First-principles data

- Ir2PdZn4 [I4/mmm]: GGA-PBEsol bulk modulus 175 GPa